DFT results

Crystal  Symmetry  Case  Method  Computed electronic band gap [eV]
α-cristobalite-like CO2  P41212  (100) surface, 4.0 Å film  r²SCAN  5.3